Crystal & Space group & Method & net magnetization [μ_B/atom] \\
\hline
orthorhombic Mn$_3$NiMgO$_8$ & Pmn2$_1$ & r²SCAN+U & 0.0 \\
Ce3VO6 & R-3 & DFT-r2SCAN & 0.5 \\
Sn2SeS & P21/c & r²SCAN+rVV10 & 0.0 \\
rhombohedral CdRa$_3$O$_4$ & R-3c & DFT-r2SCAN & 0.0 \\